Mg₃Y₃IrAgCu in P3, V(Mg)⁰ center, 27-atom supercell / vdW-DF-C09 / density of states within about 0.4 eV of the Fermi level: 0.751 states/eV per atom
Pt8Sn in I4/mmm / optPBE-vdW / density of states within about 0.4 eV of the Fermi level: 1.013 states/eV per atom
Pd3NiSe6 in R3 / r2SCAN+rVV10 (remark: doubtful) / density of states within about 0.4 eV of the Fermi level: 0.474 states/eV per atom
GaSn₇Si₆Ge₁₀ in P1, pair in the close arrangement / HSE06 (remark: doubtful) / density of states within about 0.4 eV of the Fermi level: 0.101 states/eV per atom